Computed values

A C atom (in C13H17HfO; bonded to 3 H and C; one of 2 alike) of the adsorbed product of the step O-H* + Hf(MeCp)2Me(OMe) → O-Hf(MeCp)2(OMe)* + CH4 on α-cristobalite SiO2(101) with 4.9 single silanols per nm² (coverage 0.61 per nm²) was studied in PBEsol ΔSCF on r2SCAN+rVV10 geometries (remark: not checked against measurements; the product may have lower forms), where its core-level C 1s binding-energy shift (relative to C bonded to 3 H and C in gaseous Hf(MeCp)2Me(OMe)) equals -0.29 eV.

A C atom (in C4H13N2Si; bonded to 3 H and N; one of 4 alike) of the adsorbed product of the step O-H* + SiH(NMe2)3 → O-SiH(NMe2)2* + HNMe2 on hydroxylated monoclinic ZrO2(-111) surface (4.5 bridging OH/nm²) (adsorption density 0.75 nm⁻²) was studied in PBEsol ΔSCF on r2SCAN+rVV10 geometries (remark: not checked against measurements; the product may have lower forms), where its core-level C 1s binding-energy shift (relative to C bonded to 3 H and N in gaseous SiH(NMe2)3) equals -0.35 eV.